Calculated properties

* Y₄PtSe₂S (space group P2/m, no. 10): r2SCAN meta-GGA average Bader volume of Y 15.6 Å^3, average Bader volume of Pt 34.8 Å^3, average Bader volume of Se 32.2 Å^3, average Bader volume of S 28.3 Å^3
* V5WAl2 (space group Pbam): r2SCAN meta-GGA average Bader volume of V 12.7 Å^3, average Bader volume of W 22.1 Å^3, average Bader volume of Al 13.2 Å^3
* MgNi(TeO₃)₂ (space group C2/c, no. 15): r2SCAN+U average Bader volume of Mg 4.4 Å^3, average Bader volume of Ni 9.0 Å^3, average Bader volume of Te 16.7 Å^3, average Bader volume of O 12.9 Å^3
* Y₃Mg₃RhGa₂ (space group P6̄2m, no. 189): r2SCAN meta-GGA average Bader volume of Y 17.9 Å^3, average Bader volume of Mg 7.8 Å^3, average Bader volume of Rh 44.7 Å^3, average Bader volume of Ga 38.1 Å^3
* Na₄NpS₅ (space group I4/m, no. 87): r2SCAN meta-GGA average Bader volume of Na 9.1 Å^3, average Bader volume of Np 17.7 Å^3, average Bader volume of S 33.5 Å^3
* Sc₂Ru₃Al (space group Cmmm, no. 65): r2SCAN meta-GGA average Bader volume of Sc 9.6 Å^3, average Bader volume of Ru 21.8 Å^3, average Bader volume of Al 7.0 Å^3
* Ba₅Mg₄Ag₄ (space group I4/m, no. 87): r2SCAN meta-GGA average Bader volume of Ba 35.3 Å^3, average Bader volume of Mg 15.9 Å^3, average Bader volume of Ag 46.2 Å^3
* Y3Ir2Si4 (space group C2/m): r2SCAN meta-GGA average Bader volume of Y 15.1 Å^3, average Bader volume of Ir 29.3 Å^3, average Bader volume of Si 18.3 Å^3
* Y₈CuGe₅ (space group I4̄, no. 82): r2SCAN meta-GGA average Bader volume of Y 17.3 Å^3, average Bader volume of Cu 31.0 Å^3, average Bader volume of Ge 34.7 Å^3
* EuCu5 (space group P6/mmm): r2SCAN meta-GGA average Bader volume of Eu 18.6 Å^3, average Bader volume of Cu 14.5 Å^3
* NH₄CoPO₄·H₂O (space group Pnma, no. 62): r2SCAN+U+rVV10 average Bader volume of N 16.4 Å^3, average Bader volume of H 2.2 Å^3, average Bader volume of Co 9.3 Å^3, average Bader volume of P 2.8 Å^3, average Bader volume of O 14.8 Å^3
* Fe₅Si₃ (space group Pbam, no. 55): r2SCAN meta-GGA average Bader volume of Fe 10.7 Å^3, average Bader volume of Si 12.2 Å^3